formula & space group & system & functional & remark & ionization potential [eV] \\
\hline
RbTlAu2I4 & I222 & (010) surface, 12.8 Å film & r2SCAN meta-GGA & - & 6.1 \\
PbSe & P63/mmc & (11-20) surface, 6.3 Å film & mTASK & - & 4.0 \\
NbAlSc$_2$O$_7$ & Cm & (010) facet, 4.4 Å film & GGA-PBEsol & - & 5.6 \\
In$_4$CdP$_4$Se & R3m & (11$\bar{2}$0) facet, 6.3 Å film & HSE06 hybrid DFT & - & 5.7 \\
Hf$_2$CN$_4$ & P$\bar{3}$m1 & (10$\bar{1}$1) facet, 8.5 Å film & vdW-DF-C09 & - & 5.6 \\
BaKSb & F$\bar{4}$3m & (110) facet, 14.4 Å film & GGA-PBEsol & - & 3.0 \\
Sn3GeSSe7 & Cm & sheet, 2 layers & rVV10 & doubtful & 6.0 \\
α-AgVO3 & C2/c & (001) surface, 5.3 Å film & LDA+U & - & 7.1 \\
GaBaLiP$_2$ & C2/m & (100) facet, 16.2 Å film & HSE06 hybrid DFT & - & 3.6 \\
MgCaSb$_2$ & - & thin film exposing the (100) face, about 9 Å thick ({100} on the underlying tetragonal axes) & GGA-PBEsol & - & 3.7 \\
CrSrBaO$_4$ & P2$_1$/m & (100) facet, 11.1 Å film & GGA-PBEsol & - & 2.8 \\
CdAs$_2$ & P4$_1$2$_1$2 & (001) facet, 10.3 Å film & TASK & - & 4.6 \\
YScGa & Pnma & (100) surface, 7.6 Å film & HSE06 hybrid DFT & - & 3.9 \\
CdMg$_2$Te$_3$ & Cc & (010) facet, 6.8 Å film & r²SCAN+D3(BJ)-ATM & - & 5.9 \\
InTl$_4$I$_5$ & - & thin film exposing the (010) face, about 10 Å thick & HSE06 hybrid DFT & - & 5.2 \\
Mo$_3$WSe$_4$Te$_4$ & - & nanosheet & HSEsol & doubtful & 5.9 \\